Simulation summary

Task: estimate the DFT (r2SCAN) result for orthorhombic AlMg₆Ca (space group #38).
Answer: mean Bader basin volume V_Bader of Ca 15.8 Å³, mean Bader basin volume V_Bader of Mg 21.5 Å³ and mean Bader basin volume V_Bader of Al 45.9 Å³